rVV10 gives AsB$_{2}$N (C2/m) (under biaxial strain of -3% in the (001) plane, other dimensions fixed) a mean distance to the nearest neighbour of 1.624 Å, a shortest distance from N to its first shell of neighbours of 1.441 Å and a longest distance from N to its first shell of neighbours of 1.508 Å.
GGA-PBEsol gives BiGaS$_{3}$ (R3c) (P = 0.5 GPa) (remark: doubtful) a mean distance to the nearest neighbour of 2.446 Å.
GGA-PBEsol gives PtCo2Al6 (Immm) (on the lattice of PtCo2Si6) a mean distance to the nearest neighbour of 2.338 Å and a mean distance from the Al site to its first shell of neighbours of 2.575 Å.
GGA-PBEsol predicts that Pb6SiO8 (P63mc) (on the lattice of Sn6SiO8) has a mean distance to the nearest neighbour of 1.995 Å and a mean distance from the Pb site to its 2 nearest neighbours of 2.180 Å.
r²SCAN predicts that Al$_{3}$As$_{2}$Ga$_{3}$Sb$_{4}$ (Cm) (under biaxial strain of -2.4% in the (100) plane, other dimensions fixed) has a mean distance to the nearest neighbour of 2.492 Å, a shortest distance from Sb to its first shell of neighbours of 2.590 Å and a longest distance from Sb to its first shell of neighbours of 2.648 Å.
GGA-PBEsol gives 3R-CuO$_{2}$Sc (under +1.5% shear between [11$\bar{2}$0] and [1$\bar{1}$00]) a mean distance to the nearest neighbour of 1.889 Å, a shortest distance from O to its first shell of neighbours of 1.817 Å and a longest distance from O to its first shell of neighbours of 1.817 Å.
GGA-PBE gives orthorhombic NiGe (Pnma) (+1.6% biaxial strain in the (010) plane, other dimensions held) a mean distance to the nearest neighbour of 2.375 Å, a shortest distance from Ni to its first shell of neighbours of 2.375 Å and a longest distance from Ni to its first shell of neighbours of 2.867 Å.
LDA predicts that magnesium titanate (MgTiO$_{3}$) (P4mm) (in the unit cell of MgHfO$_{3}$) has a mean distance to the nearest neighbour of 1.896 Å and a mean distance from the Ti site to its 5 nearest neighbours of 1.952 Å.
GGA-PBEsol gives Cd$_{5}$S$_{4}$Te (R3m) (+1.5% [0001] uniaxial strain, lateral dimensions fixed) a mean distance to the nearest neighbour of 2.563 Å, a shortest distance from Te to its first shell of neighbours of 2.749 Å and a longest distance from Te to its first shell of neighbours of 2.828 Å.
GGA-PBE predicts that HfSi$_{2}$Zr (Pmc2$_{1}$) (under +3.6% shear between [001] and [010]) has a mean distance to the nearest neighbour of 2.593 Å, a shortest distance from Zr to its first shell of neighbours of 2.707 Å and a longest distance from Zr to its first shell of neighbours of 2.963 Å.
GGA-PBE gives La4Hf3O12 (R-3) (on the lattice of La4Ti3O12) a mean distance to the nearest neighbour of 2.086 Å and a mean distance from the Hf site to its 6 nearest neighbours of 2.043 Å.
GGA-PBE gives GaAl5P5Sb (Cm) (on the lattice of GaAl5P5As) a mean distance to the nearest neighbour of 2.372 Å and a mean distance from the Sb site to its 4 nearest neighbours of 2.570 Å.